{"formula": "monoclinic scandium iron carbide (Sc2FeC2)", "sg": "C2/m, no. 12", "xc": "PET-OMat-S (machine-learned potential)", "volume [Å³/atom]": 13.1}
{"formula": "Ta6IrRh", "sg": "Pm-3", "xc": "HISS+SOC", "volume [Å³/atom]": 16.8}
{"formula": "cubic calcium indium oxide (Ca6In2O)", "sg": "Fm-3m, no. 225", "case": "under biaxial strain of +1% in the (110) plane", "xc": "r²SCAN+D3(BJ)-ATM", "volume [Å³/atom]": 27.3}
{"formula": "orthorhombic tantalum tungsten carbide (TaWC2)", "sg": "Imm2, no. 44", "xc": "DFT-HSE06", "volume [Å³/atom]": 10.8}